First-principles data

Formula & Space group & Functional & Result \\
\hline
Pt$_{2}$AuIn & P4/mmm & r2SCAN meta-GGA & perceptual lightness L* 82; CIELAB a* 0.00; CIELAB b* (+ yellow, − blue) 5; C* 5 \\
Y5V2O12 & C2/m & r²SCAN+U shifted to the HSE06 gap & n$_{b}$(589 nm) 0.00; refractive index n$_{c}$ at 589 nm 2.15; refractive index at 589 nm normal to the bc plane 2.39 \\
LaCu$_{6}$Al$_{5}$ & Fddd & r2SCAN meta-GGA & ⟨q$_{Bader}$⟩(La) 1.37 e; ⟨q$_{Bader}$⟩(Cu) -1.11 e; ⟨q$_{Bader}$⟩(Al) 1.06 e \\
EuCd$_{2}$Sb$_{2}$ & P$\bar{3}$m1 & r²SCAN+rVV10 & average volume of europium atoms by Bader partitioning 22.2 Å^3; average volume of cadmium atoms by Bader partitioning 23.9 Å^3; average volume of antimony atoms by Bader partitioning 38.2 Å^3 \\